According to r2SCAN, CuAl (space group Pnma) has an ωp (E ∥ a) of 7.2 eV, a b-axis plasma energy of 6.8 eV and a plasma frequency ωp along c of 6.8 eV.

According to r2SCAN + SOC, BeCdGe2As4 (space group I-4) (remark: The undoped crystal's own electrons and holes change the coefficient by 10 μV/K or more up to 10¹⁸ per cm³ at 600 K and up to 10¹⁹ at 900 K, and the second set's often at heavier doping and lower temperature too. Those values hang on the gap, and on giving electrons and holes the same relaxation time. r2SCAN usually makes a gap too narrow. HSE06 gives these bands a gap of 0.91 eV) has an undoped a-axis Seebeck coefficient at 300 K of -187 μV K⁻¹, an undoped a-axis Seebeck coefficient at 600 K of -167 μV K⁻¹, an undoped a-axis Seebeck coefficient at 900 K of -123 μV K⁻¹, a Seebeck coefficient Sc of the undoped material at 300 K of -254 μV K⁻¹, a Seebeck coefficient Sc of the undoped material at 600 K of -106 μV K⁻¹ and a Seebeck coefficient Sc of the undoped material at 900 K of -29 μV K⁻¹.

According to r2SCAN, Ru-1212 (Ru-1212) (space group P4/mbm) (T = 300 K) has a 50% thermal conductivity accumulation frequency of 76 1/cm and a 90% thermal conductivity accumulation frequency of 379 1/cm.

According to r2SCAN+U, Ba2FeO3F (space group P4/nmm) (at 300 K) has a median heat-carrier MFP of 23 nm, a v_median of heat-carrying phonons of 2.3 km s⁻¹ and a median τph (heat carriers) of 8.5 ps.